Calculated properties

The (151) facet of Co3Mn2Ni (Cmmm) was studied in DFT (r2SCAN), where its WF equals 4.31 eV. The (102) surface of Ca3YS4 (Pmmm) was studied in DFT (r2SCAN), where its WF equals 2.05 eV. The (20-1) facet of Mn3SbSn (C2/m) was studied in DFT (r2SCAN), where its WF equals 4.32 eV. The (10-12) facet of BeSiZr (P63/mmc) was studied in DFT (r2SCAN), where its WF equals 4.40 eV.